DFT results

Compound  Symmetry  Method  Bulk modulus K [GPa]
Y8BiMn7O24  P-1, no. 2  r2SCAN+U  163
Cs2Cu2TiGeO6  P2/c, no. 13  r2SCAN+rVV10  45
Ba3TiO5  P4/ncc, no. 130  r2SCAN+U  56
ScNbFe3Ni  R3m  r²SCAN  148